First-principles data

With MACE-MPA-0 (machine-learned potential), we obtain for Hf5CN4 (R-3m, #166) (remark: without LO-TO splitting) a highest Γ-point phonon frequency of 501 cm^-1.